First-principles data

## Ag2PtGa in F-43m
DFT-PBE results
E_f: -0.15 eV atom⁻¹

## CuSn3O4 in P4mm
rev-vdW-DF2 results
mass density: 5.999 g/cc
average nearest-neighbor distance ⟨d_NN⟩: 2.136 Å
unit-cell edge length a: 3.844 Å
unit cell dimension c: 9.059 Å
average of the 4 shortest interatomic distances from the Cu site: 1.955 Å

## Au1 Sn3 in P4/mmm
optB88-vdW results
remark: doubtful: it includes the strain energy of another functional's geometry
E_f: 0.10 eV atom⁻¹

## O6 Pb2 Sn1 Ti1 in P4/mmm
DFT-PBEsol results
remark: doubtful
m_e*: 0.71 m_e

## F6 Li1 Ni1 Rh1 in P4₂nm
DFT-r2SCAN results
largest atomic spin magnetic moment: 1.760 μ_B

## Ga2 Th1 in I4₁/amd, (001) biaxial strain, ε = +0.8%
MACE-MPA-0 (machine-learned potential) results
lowest optical phonon frequency at Γ (imaginary shown as negative): 55.54 cm⁻¹

## Cu2 S1 Se1 in P3m1, (0001) biaxial strain, ε = +2%
PET-OMat-S (machine-learned potential) results
ΔE vs. the undeformed cell: 8.067 meV/atom
average in-plane normal stress (+ tensile, − compressive): 3.373 GPa

## C5 Ti3 W3 in Cm, (001) biaxial strain, ε = +0.8%
WC results
DOS within ~0.4 eV of E_F: 0.362 states/eV per atom

## Ge2 Si2 Ti1 V1 in F222, lattice fixed to that of TiTaGe₂Si₂
vdW-DF results
DOS within ~0.2 eV of E_F: 0.484 states/eV per atom

## Bi1 K1 O6 Ti1 Zr1 in Cm
DFT-r2SCAN results
hole eff. mass (directional harmonic avg.): 1.013 m_e

## Mo1 W1 Zr1 in Imma
PW91 results
average volume per atom: 18.5 A^3/atom

## cubic Sr2Si in Fm-3m
DFT (LDA) results
calculated min. direct gap: 0.292 eV

## Al2 Ca1 Hf1 O6 in P4/mmm
DFT-PBE results
E_f: -2.89 eV atom⁻¹

## K4PbCTe in R3m
WC results
average volume per atom: 41.1 A^3/atom

## Ruddlesden-Popper Sr2TiO4 in I4/mmm, +2% biaxial strain in the (110) plane, other dimensions held
LAK results
remark: doubtful
m_e*: 0.72 m_e

## cubic perovskite rubidium tin iodide
WC results
E_f: -1.14 eV atom⁻¹

## Cs1 F4 Li1 Zn1 in P4/mmm, at 8 gigapascals
DFT-PBEsol results
m_e*: 0.53 m_e

## Al1 Bi1 O3 in P6₃/mmc, lattice fixed to that of InAlO₃
DFT-PBEsol results
average nearest-neighbor distance ⟨d_NN⟩: 1.876 Å
average of the 6 shortest interatomic distances from the Bi site: 2.241 Å

## Ge1 Sb4 Sn1 Te8, two-dimensional structure, +1.6% in-plane uniaxial strain perpendicular to the shortest lattice vector, other dimensions fixed
DFT-PBE results
average nearest-neighbor distance ⟨d_NN⟩: 3.004 Å
thickness between the outermost atoms: 11.25 Å
minimum first-shell distance around Ge: 2.821 Å
distance from germanium to the furthest atom in its first coordination sphere: 2.842 Å

## C1 Ge1 Hf1 Sn1 in P3m1
PET-OMAD-S (machine-learned potential) results
lowest optical phonon frequency at Γ (imaginary shown as negative): 59.75 cm⁻¹

## Au2 F6 In1 Sc1 in Fm-3m
vdW-DF-C09 results
calculated energy gap: 0.00 eV

## MoSSe in P-6m2, -1.6% uniaxial strain along [1-100]
HSE06@PBE results
calculated min. direct gap: 1.440 eV

## ZrSiTe in P4/nmm, +1% biaxial strain in the (100) plane
PBE+D3(BJ) results
lowest optical phonon frequency at Γ (imaginary shown as negative): 87.76 cm⁻¹

## Mo1 N3 W2 in R32, R32 atomic arrangement with 67% mixed pairs
DFT (LDA) results
DOS within ~0.4 eV of E_F: 0.517 states/eV per atom

## Al1 Ga3 Sb4 in Cm, (001) biaxial strain, ε = -1.2%
DFT-PBEsol results
average volume per atom: 28.3 A^3/atom

## Ge5 Pb3 Sn2 in I-4m2
PET-OMat-S (machine-learned potential) results
lowest optical phonon frequency at Γ (imaginary shown as negative): 31.84 cm⁻¹

## Cd1 Hg1 Se3 Zn1 in P3m1
PET-OMat-S (machine-learned potential) results
bulk modulus: 46 GPa

## PbSnI4 in C2/m
rev-vdW-DF2 results
average volume per atom: 42.2 A^3/atom

## C1 Hf5 N4 in R-3m
PET-MAD-S 1.6 (machine-learned potential) results
E_f: -1.78 eV atom⁻¹

## Ge1 N4 Si2 in P2₁/m, uniaxial strain ε = -1.6% along [010]
HSE06@PBE results
calculated min. direct gap: 5.408 eV

## Ge3SiO8 in R-3
DFT-HSE06 results
calculated energy gap: 3.56 eV

## Al1 F5 Ni1 in C2/m, (001) biaxial strain, ε = -1.6%
PBEsol+U results
largest atomic spin magnetic moment: 1.800 μ_B
ΔE vs. the undeformed cell: 5.548 meV/atom
average in-plane normal stress (+ tensile, − compressive): -5.126 GPa